AuIrLa$_{3}$ (space group Cmcm), (110) face, 11.9 Å thick film by r²SCAN -> density of states within about 0.2 eV of the Fermi level 0.930 states/eV per atom
CoMn$_{3}$ (space group Fm-3m) by PET-OMat-S (machine-learned potential) -> lowest optical phonon at the zone centre (negative if imaginary) 184.7 cm⁻¹
Y$_{3}$Ge$_{2}$ (space group P4/mbm) by r²SCAN -> density of states within about 0.2 eV of the Fermi level 0.809 states/eV per atom
ordered Rb$_{0.5}$K$_{2.5}$As (space group P3m1) by GGA-PBEsol -> lowest optical phonon at the zone centre (negative if imaginary) 43.31 cm⁻¹